{"compound": "orthorhombic Sb2 Te3", "space_group": "Pnma", "system": "ε_[001] = +2.4%, uniaxial", "method": "PET-OMAD-S+D3(BJ) (machine-learned potential)", "energy relative to the unstrained structure [meV atom⁻¹]": 1.841, "stress along the uniaxial loading direction (positive for tension) [GPa]": 0.815}